DFT results

formula; symmetry; method; remark; BaCu₂Si–BaCu₂Ge mixing energy (R3̄m endmembers as reference) [meV per atom]
Ba₃Cu₆Ge₂Si; C2/m, No. 12; PBEsol+D3(BJ); doubtful: it includes the strain energy of another functional's geometry; 0.388